r2SCAN + SOC predicts that tetragonal Cd2HgMgSe4 (I-42m) has a r2SCAN gap with the coupling of 1.06 eV.
DFT-r2SCAN gives Sr2Mg5Zn5 (Pmmm) an elastic constant (C44) of 24.7 GPa, an elastic constant (C55) of 33.1 GPa and an elastic constant (C66) of 37.2 GPa.
DFT-r2SCAN gives Li6BiSb (R-3m) a mean Bader basin volume (Li) of 4.0 Å³, a mean Bader basin volume (Bi) of 61.1 Å³ and a mean Bader basin volume (Sb) of 60.0 Å³.
DFT-r2SCAN predicts that monoclinic FeCeSb2 (C2/m) has an electrons per atom (filled shells, Sb 5s) of 1.6, a band centre from the Fermi level (filled shells, Sb 5s) of -9.54 eV, an electrons per atom (filled shells, Sb 5p) of 3.6 and a band centre from the Fermi level (filled shells, Sb 5p) of -2.95 eV.
DFT-r2SCAN predicts that CaAu2Ga (P63/mmc) has a unscreened plasma energy of free electrons of 5.64 eV, a least unscreened plasma energy over polarisations of 3.89 eV, a lowest plasmon of 11.99 eV, a plasmonic quality −ε1/ε2 at 633 nm of 1.7, a sunlight absorbed by an opaque piece of 29 % and a daylight through a 10 nm film of 49 %.
DFT-HSE06 gives orthorhombic BiPt10Y (Pmmm) a computed band gap of 0.0 eV.
DFT-r2SCAN gives tetragonal IrCoZr4 (I422) a nearest neighbours (Zr–Co) of 2.77 Å and a nearest neighbours (Zr–Ir) of 2.77 Å.
DFT-r2SCAN predicts that orthorhombic Ta2Fe3Se8 (Pbam) has an electrons per atom (filled shells, Fe 3d) of 6.6, a band centre from the Fermi level (filled shells, Fe 3d) of -2.98 eV, an electrons per atom (filled shells, Ta 5d) of 3.9, an electrons per atom (filled shells, Se 4p) of 4.4 and a band centre from the Fermi level (filled shells, Se 4p) of -3.62 eV.